Task: estimate the r²SCAN+rVV10 result for the reaction H* + H* → H2(g) (recombinative desorption) at neighbouring atoms of two dimers in one row (Si-H and Si-H) on otherwise clean Si(001)-2x1, the first atom's dimer partner being one As atom (2.36 nm² cell) (remark: a bare dimer is flat rather than buckled in some state).
Answer: zero-point correction to the activation barrier -0.10 eV and ZPE(separated products) − ZPE(initial state) -0.16 eV